Simulation summary

crystal & space group & method & formation energy [eV/atom] \\
\hline
AuLa$_{3}$O & Pnma & r2SCAN+rVV10 & -1.6 \\
Ga$_{3}$PtV$_{12}$ & Pmmm & r2SCAN & -0.3 \\
Pa2OF8 & C2/m & r2SCAN & -4.0 \\
orthorhombic CuLa$_{2}$O$_{4}$ & - & r2SCAN & -2.9 \\
LiIO$_{2}$F$_{2}$ & Cmcm & r2SCAN & -1.5 \\
Gd6TcO12 & R-3 & r2SCAN & -3.3 \\
CuCo$_{5}$Sc$_{2}$B$_{2}$ & P4/mbm & r2SCAN & -0.3 \\
Sr3CaCu2O6 & Cm & r2SCAN+U & -2.4 \\